First-principles data

YFe2GeP [I4mm], +2.4% uniaxial strain along [110]
functional: AM05
density of states within about 0.2 eV of the Fermi energy: 0.539 states/eV per atom

HgGaSe2 [I4/mcm, No. 140], under 2 GPa
functional: r2SCAN meta-GGA
volume change: -5.492 %

MoMn2Al5 [I4/mmm]
functional: r2SCAN meta-GGA
remark: doubtful
heat of formation: -0.29 eV atom⁻¹

C4H4TlI3N2 [P-1, No. 2], +1.5% axial strain in the [010] direction
functional: HSE06+D3(BJ)
computed band-gap energy: 2.93 eV